| compound | space group | case | functional | remark | electron effective mass [mₑ] |
|---|---|---|---|---|---|
| monoclinic ScBi2SbTe6 | Pm | - | MGGAC | - | 0.51 |
| monoclinic Mg3HfTi2N6 | C2/m | - | PBEsol | doubtful | 0.39 |
| orthorhombic CsRbTe3 | Cmc21 | - | r2SCAN | - | 0.46 |
| Cs4K3RbHg4Te4 | P222 | - | PBEsol | - | 0.50 |
| monoclinic Sr2NbSbO7 | Cm | - | SOGGA11 | doubtful | 2.86 |
| monoclinic CuAgCdI4 | C2 | - | GFN1-xTB (tight binding) | - | 0.43 |
| monoclinic Pb4SnSe3TeS | Pm | - | r2SCAN | doubtful: the gap is so narrow that the bands may be inverted | 0.23 |
| triclinic ZrS2Br2 | P-1 | sheet, 4 layers | r2SCAN+D3(BJ) | - | 3.33 |
| monoclinic Cs2Na3Br5 | C2/m | - | WC | - | 0.35 |
| tetragonal Ga2SiTe | I-42d | - | PBEsol | - | 0.15 |
| LiBa4B3N6 | Im-3m | - | AK13 | doubtful | 1.04 |
| Cu2HgSiS2Se2 | Fmm2 | - | rMS-RPBEl | - | 0.13 |
| monoclinic SbSe2 | C2/m | sheet, 2 layers | revTPSS | - | 0.37 |
| orthorhombic K2AgAuC4 | Pmmm | - | PBEsol | - | 0.30 |
| orthorhombic CaMg2S3 | Immm | - | LDA | doubtful | 0.45 |
| orthorhombic BiSbSe3 | Pmn21 | sheet, 3 layers | rVV10 | - | 0.27 |